Calculated properties

| Formula | Space group | Case | Theory | Remark | Result |
|---|---|---|---|---|---|
| the aqueous cleavage of the Si-Si bond of SiF3-SiH2F (a cluster model of silicon) by HF | - | 3 further explicit waters, etchant at 1 mol/L, associative path | DLPNO-CCSD(T)/CBS//B3LYP-D4 plus ωB97M-V/SMD solvation | this method missed its lab check | ΔG of the reactant complex vs. separated reactants (25 °C) 13.0 kJ/mol; Gibbs energy of the first transition state relative to the separated reactants (Si-F forms, Si-O forms and H transfer, 25 °C) 49.8 kJ/mol; ΔG of the adduct intermediate with respect to the separate reactants at 25 °C 35.7 kJ/mol; Gibbs free energy of TS2 (Si–Si cleavage and H transfer) relative to the separated reactants at 25 °C 111.3 kJ/mol; G(product complex) − G(separated reactants) at 25 °C -122.8 kJ/mol |
| a-In–Ga–Zn–O with cation ratio In:Ga:Zn = 10:1:1 | - | In atom (with a share of the trapped electrons; neighbours O at 2.08, 2.15, 2.16 and 2.20 Å; nearest metal In at 2.96 Å; 2.75 Å from the defect) at an O vacancy (charge 0; the missing O was bonded to 3 In; nearest metals In at 2.1 Å, In at 2.2 Å, In at 2.8 Å, In at 3.6 Å and In at 3.6 Å) | HSE06 on r2SCAN geometries | such values missed their lab check, which had only other elements; a learned potential made the glass; it may ionize in a larger cell; includes a lasting rearrangement of the glass | quadrupole coupling constant C_Q of ¹¹⁵In 301 MHz; EFG asymmetry parameter η 0.34 |
| cyclo[CH2CH2CH2CHCH] adsorbed on Mo/N-terminated β-Mo2N(001) | - | - | detailed balance with unit sticking on optB88-vdW//rev-vdW-DF2 | the same calculation in rev-vdW-DF2 missed its lab check on binding energies | log₁₀ of the desorption rate coefficient in s⁻¹ at 200 °C 0.7; log₁₀ of the desorption rate coefficient in s⁻¹ at 300 °C 3.8; log₁₀ of the desorption rate coefficient in s⁻¹ at 400 °C 5.9 |
| antipolar Pbca ZrO2 (001) slab in vacuum (6 cation layers) | - | orientation given for a 10.1 × 5.3 × 5.1 Å bulk cell, uncapped, strontium doping in the second cation plane, 1 Sr in place of Zr with 1 oxygen vacancy per 53 Å² cell | PBEsol on r2SCAN+rVV10 geometries | not checked against measurements; includes a lasting rearrangement of the host | solution energy with chemical potentials set by B1 SrO and m-ZrO2 -0.503 eV per Sr; doping-induced change in the vacuum level difference (dopant-side surface minus opposite surface) 1.81 eV |
| a-In–Ga–Zn–O with cation ratio In:Ga:Zn = 5:1:6 | - | O atom (neighbours Zn at 1.98 Å (which has 4 O), In at 2.03 Å (6 O), In at 2.06 Å (5 O)), pristine structure from quench run 5, 1 eV line broadening, absolute energy scale set by the measured peak of ZnO | r2SCAN with half a core hole | such values missed their lab check; a learned potential made the glass | O K-edge absorption onset at a cross section of 0.25 Mb 530.55 eV; O K-edge XAS intensity-weighted average energy (IWAE, 528–548 eV) 538.73 eV; 1st peak energy in O K-XANES (of 4 peaks) 533.2 eV; O K-edge NEXAFS peak energy (2nd peak out of 4) 536.8 eV; position of the 3rd of 4 oxygen K-edge X-ray absorption peaks 538.6 eV; O K-edge NEXAFS peak position (4th of 4) 547.2 eV |
| Ge(100)-(2×1), with one SH and one H on each dimer, and every SH on the same side of the row | - | band of the rock of CH3 bonded to N (the 2nd highest in wavenumber of 3 such; 3 modes per cell) at the reacting site after the step S-H* + Hf(NMe2)4 → S-Hf(NMe2)3* + HNMe2, 1.3 nm² cell | rev-vdW-DF2 | not checked against measurements; the product may have lower forms | IR intensity per cell with the field normal to the surface 7.0 km/mol |
| RuSi | Pm-3m, #221 | (100) biaxial tension, equal in-plane strains, zero out-of-plane normal stress | DFT-r2SCAN | past the first instability in r2SCAN | elastic strain energy per atom under a biaxial strain of 8% 248.2 meV atom⁻¹; elastic strain energy per atom under a biaxial strain of 10% 367.8 meV atom⁻¹; elastic strain energy per atom under a biaxial strain of 12% 501.2 meV atom⁻¹; elastic strain energy per atom under a biaxial strain of 14% 642.6 meV atom⁻¹; elastic strain energy per atom under a biaxial strain of 16% 783.4 meV atom⁻¹ |
| w-AlN | - | vacancy-B pair (V_N–B_Al), spin-polarized, total moment 0 μB at charge state +1 and 1 μB at charge state 0 | r2SCAN + one-dimensional multiphonon theory with HSE06 coupling | other routes probably dominate; such values missed their lab check badly, and real capture can be far faster | direct nonradiative multiphonon electron capture cross section at room temperature, initial charge state +1 3.5e-16 cm² |